Simulation summary

Task: estimate the Boltzmann equation in the hybrid HSE06 result for rhombohedral ordered Mg₀.₅Zn₀.₅TiO₃ (#146).
Answer: share of the lattice thermal conductivity that is tunnelling between modes at 300 K by the Boltzmann equation in HSE06 10.00 %, ratio of the best direction's lattice thermal conductivity to the worst's at 300 K by the Boltzmann equation in HSE06 1.18, lattice thermal conductivity in its worst direction at 300 K by the Boltzmann equation in HSE06 5.30 W/(m K), mean width of the phonons, as a share of their frequency, at 300 K by the Boltzmann equation in HSE06 2.80 % and mean lattice thermal conductivity in HSE06 at 300 K 5.93 W/(m K)

Task: estimate the r²SCAN+rVV10 result for Y7Cu2Te2 (Imm2) (remark: the magnetic order is undecided).
Answer: largest atomic moment 0.16 μB, magnetisation 0.00 T, size of the spin polarisation at Fermi level 0.00 % and lead of parallel spins over the best other order -1 meV per magnetic atom